Computed values

r2SCAN gives Ti4CuAl [P4/mmm] (+1.5% biaxial strain in the (110) plane) a density of states within about 0.2 eV of the Fermi level of 0.846 states/eV per atom, an energy relative to the unstrained cell of 3.805 meV/atom and a mean in-plane stress, positive in tension of 2.482 GPa.

PET-OMat-S+D3(BJ) (machine-learned potential) gives C10H4Cl2N4Te4 [P2_1/c] (remark: doubtful: it relaxed to a cell whose proportions differ from the given one's by over 8%) a bulk modulus of 15 GPa.

r2SCAN predicts that SnNiMn2 [P4/mmm] has a lowest optical phonon at the zone centre (negative if imaginary) of 93.67 cm⁻¹.

r2SCAN gives Al3B2As5 [Imm2] a mean electron mass of 0.31 m_e.

SevenNet-0 (machine-learned potential) predicts that Ga4As3Bi [Amm2] (Imm2 order) has a volume of 25.8 Å³/atom.

HISS predicts that ZnSc2LuN [P4/mmm] has a density of states within about 0.2 eV of the Fermi level of 0.162 states/eV per atom, a shear modulus (Hill average) of 93.04 GPa, a Young's modulus (Hill average) of 218.4 GPa, an elastic constant C11 of 222.6 GPa, an elastic constant C12 of 67.12 GPa and an elastic constant C13 of 45.64 GPa.

r2SCAN predicts that CoPt5 [Amm2] has a volume of 14.9 Å³/atom.

DD-r2SCANH gives InZnRbCl6 [P312] (on the lattice of CsZnInCl6) a computed smallest direct gap of 7.123 eV.

PET-OMat-S (machine-learned potential) predicts that Ti3Si4C7 [R3m] (at 3 GPa) has a volume of 11.5 Å³/atom.

RS-DDH predicts that C18H19Cl2FeN6O3S2 [Cc] has a largest spin moment on one atom of 4.009 μB.

PBEsol predicts that BiScO3 [Cc] (at 2.5 GPa) has a computed band gap of 2.57 eV.

r2SCAN+D3(BJ) gives Magnéli phase V8O15 (+0.75% uniaxial strain along [010]) a density of states within about 0.4 eV of the Fermi level of 0.400 states/eV per atom, a spin polarisation near the Fermi level of 99.82 % and a largest spin moment on one atom of 1.209 μB.

HSE06 gives Bi2ScSeS3Cl [Cm] (+1.5% biaxial strain in the (001) plane) a longest distance from Cl to its first shell of neighbours of 4.214 Å and a strain normal to the (001) plane of -0.963 %.

PET-OMAD-S (machine-learned potential) gives Pb3MgTeSe3 [Pm] a shear modulus (Hill average) of 18.93 GPa, a Young's modulus (Hill average) of 48.58 GPa, a Poisson's ratio (Hill average) of 0.283, a longitudinal speed of sound in a polycrystal of 2.889 km/s, a transverse speed of sound in a polycrystal of 1.590 km/s and an elastic Debye temperature of 173.7 K.

PBEsol gives Zn4BeTe5 [I-4] a static permittivity of 10.9.

r2SCAN predicts that Cu2BaSi [P6_3/mmc] has a density of states within about 0.2 eV of the Fermi level of 0.378 states/eV per atom.

B1WC gives Sr4CaTe5 [R-3m] a computed smallest direct gap of 3.378 eV.

LDA gives α-molybdenum diboride [P6/mmm] (+1% uniaxial strain along [1-100], other dimensions held) a density of states within about 0.2 eV of the Fermi level of 0.478 states/eV per atom, a mean Fermi velocity of 6.604 10⁵ m/s, an energy relative to the unstrained cell of 1.634 meV/atom and a uniaxial stress, positive in tension of 6.245 GPa.

PBE0 gives B7N3P3As [Imm2] (at 12 GPa) a computed smallest direct gap of 1.751 eV.

PBEsol predicts that In2STe2 [Imm2] has an elastic Debye temperature of 162.0 K.

rSCAN gives Cu2BeGeS4 [I-4] a computed smallest direct gap of 1.532 eV.

HSE06 predicts that Li3VO4 (lithium orthovanadate) [I-42m] (remark: doubtful) has a mean electron mass of 4.14 m_e.

PBEsol gives PdNi3Co4 [P2/m] a density of states within about 0.2 eV of the Fermi level of 1.073 states/eV per atom, a spin polarisation near the Fermi level of -72.73 % and a largest spin moment on one atom of 1.731 μB.

rMS-RPBEl predicts that Al5GaSbAs5 [Pmm2] (+3% shear strain between [100] and [010]) has a mean electron mass of 0.19 m_e.

HISS predicts that Pd2PtAl5 [I4/mmm] has a density of states within about 0.2 eV of the Fermi level of 0.160 states/eV per atom.

PBEsol gives In2CuAgS4 [I-42m] (remark: without LO-TO splitting) a top optical phonon of 321 cm-1.

LDA gives ReMoNb2S8 [P3m1] (remark: doubtful: it includes the strain energy of another functional's geometry) an energy of formation of -0.97 eV/atom.

r2SCAN gives Al2ZnTa [P4/mmm] a density of states within about 0.2 eV of the Fermi level of 0.387 states/eV per atom and a mean Fermi velocity of 6.608 10⁵ m/s.

rVV10 predicts that C14H14NiO16 [P-1] has a mean electron mass of 2.69 m_e.

PBEsol predicts that ZnCd3Se4 [P-43m] (on the lattice of Cd3ZnS4) has a hole mass (harmonic mean over directions) of 0.200 m_e.

LDA gives Tl4CdHgSi2Te8 [P-42m] (remark: doubtful: it includes the strain energy of another functional's geometry) an energy of formation of -0.15 eV/atom.

TPSS gives B2 strontium telluride (at 3 GPa) a mean electron mass of 0.36 m_e.